Simulation summary

r2SCAN meta-GGA run on CsMgVO4 (Pnma) finished: density = 3.39 g/cm³, energy above competing phases = -10 meV/atom, cohesive energy = 5.33 eV/atom
r2SCAN meta-GGA run on Pt₆Ir₂V (P3̄1m, #162) finished: net moment = 0.00 μB per atom